First-principles data

Q: What does GGA-PBEsol give for random substitution of aluminum by arsenic in Al (space group Fm-3m) (12.0 for every 100 atomic sites of the perfect crystal)?
A: The typical As–As nearest-neighbor distance is 3.23 Å, the typical interatomic distance from arsenic to the closest aluminum atom is 2.69 Å and the typical Al–Al nearest-neighbor distance is 2.80 Å.